Simulation summary

Formula; Symmetry; Case; Method; Result
NbGe; P213; (001) face, 12.7-Å-thick slab; PBEsol; work function φ 4.17 eV
ZnAl2O4 spinel; Fd-3m; -; LDA; "calculated maximum bandgap in the neighbourhood of the Fermi energy 4.170 eV; calculated energy gap between occupied and unoccupied states 4.170 eV"
RuNiCu; P3m1; -; LDA; density of states within about 0.4 eV of the Fermi energy 1.206 states/eV per atom
Al2TeSe; P3m1; substitutional Ge on the Al site (GeAl) (site 2 of 4), on 1 of 16 sublattice sites; HSE06+D3(BJ); calculated energy gap between occupied and unoccupied states 0.000 eV